{"compound": "Ba4AsNI2", "space_group": "P2/m", "method": "r2SCAN + SOC", "valence-band spin splitting [meV]": 0.00, "spin-splitting parameter α of the valence band [eV Å]": 0.00, "spin splitting Δ_CB [meV]": 0.00, "spin-splitting coefficient α_CB [eV Å]": 0.00}
{"compound": "Ba2Sr2Sb2S", "space_group": "I4/mmm", "method": "r2SCAN + SOC", "valence-band spin splitting [meV]": 0.00, "spin-splitting parameter α of the valence band [eV Å]": 0.00, "spin splitting Δ_CB [meV]": 0.00, "spin-splitting coefficient α_CB [eV Å]": 0.00}